{"formula": "B2Ir2La", "sg": "Fddd", "xc": "r2SCAN", "average volume per atom [A^3/atom]": 15.3}